Simulation summary

According to rev-vdW-DF2//r²SCAN+rVV10, TaF₅ on partially silylated alpha-cristobalite SiO₂(101) with 2.4 OSiMe3 and 2.4 OH per nm² (molecular adsorbate, areal density 0.61 nm⁻²) (remark: not checked against measurements; distant slab atoms move, so it may depend on the cell's size; one of several forms of this termination; counts from the monomer, though the vapour can be largely dimers) has an E_ads (negative for stable adsorption) of -0.94 eV.
According to RPBE-D3//r²SCAN+rVV10, the ZrCl₄/m-HfO₂(1̄11) adsorption system, fluorinated surface with 18.3 fluorine atoms/nm² (molecular adsorbate, areal density 0.76 nm⁻²) (remark: not checked against measurements; partly dissociated, with a bond stretched by over 18%; the surface is metastable, as it has a lower form) has an E_ads (negative for stable adsorption) of -0.09 eV.
According to rev-vdW-DF2, MoO₂Cl₂(ads) on CH₃-precovered Mo(110) with a CH₃ areal density of 3.6 × 10^14 cm⁻² (1.12 nm² surface supercell) (remark: this method missed its lab check on clean surfaces) has an adsorption energy (negative values indicate binding) of -4.44 eV.
According to r²SCAN+rVV10, WCp2H2 adsorbed on hydroxylated α-Al2O3(0001), with 15.3 bridging OH per nm² (molecular adsorbate, areal density 0.73 nm⁻²) (remark: not checked against measurements) has an E_ads (negative for stable adsorption) of -0.95 eV.
According to r²SCAN+rVV10, SiMe3(NMe2) adsorbed on bare NiSi(010), in the setting Pnma, whose b is the shortest axis (coverage 0.89 per nm², intact) (remark: not checked against measurements; the thin slab distorts; the surface is metastable, as it has a lower form) has an E_ads (negative for stable adsorption) of -1.55 eV.
According to RPBE, AsH3 adsorbed on bare Ir(111) (coverage 0.98 per nm², intact) (remark: the same calculation in r2SCAN+rVV10 missed its lab check; at best metastable, as a reacted form is lower in r2SCAN+rVV10) has an E_ads (negative for stable adsorption) of -0.79 eV.
At the rev-vdW-DF2 level, RuH₂(PF₃)₄* on Al-terminated RuAl(100) (remark: this method missed its lab check; some starts fell apart, so it may be short-lived) shows an adsorption energy (negative values indicate binding) of -0.64 eV and a formation energy ΔE_f with respect to solid ruthenium and gaseous HF, PH₃ and H₂ of -8.37 eV.
At the optB88-vdW//rev-vdW-DF2 level, AlBrI₂ on the γ-TiAl(110) surface terminated by Al (remark: the same calculation in rev-vdW-DF2 missed its lab check; some starts fell apart, so it may be short-lived) shows an adsorption energy (negative values indicate binding) of -2.23 eV and a formation energy ΔE_f with respect to solid aluminum and gaseous HBr, HI and H₂ of -5.28 eV.
According to rev-vdW-DF2//r²SCAN+rVV10, H₂O adsorbed on a freestanding MoS₂ monolayer with one S vacancy per 16 top-layer S sites (molecular adsorbate, areal density 0.72 nm⁻²) (remark: not checked against measurements) has an E_ads (negative for stable adsorption) of -0.18 eV.
At the vdW-DF2 level, Si2Cl6 adsorbed on bare Rh(111) (coverage 1.01 per nm², intact) (remark: the same calculation in r2SCAN+rVV10 missed its lab check; at best metastable, as a reacted form is lower in r2SCAN+rVV10) shows an E_ads (negative for stable adsorption) of -0.56 eV.
At the RPA+rSE@PBEsol//r²SCAN+rVV10 level, HF on 4H-polytype SiC(0001̄) whose top C atoms each carry one H (molecular adsorbate, areal density 1.02 nm⁻²) (remark: not checked against measurements) shows an E_ads (negative for stable adsorption) of -0.17 eV.
According to optB88-vdW//rev-vdW-DF2, Al(CH3)3 adsorbed on Al-terminated θ-CuAl2(001) precovered with 1.6 hfac per nm² (1.83 nm² cell, hfac: hexafluoroacetylacetonate) (remark: the same calculation in rev-vdW-DF2 missed its lab check on clean surfaces; the surface itself rearranges) has an adsorption energy (negative values indicate binding) of -0.97 eV.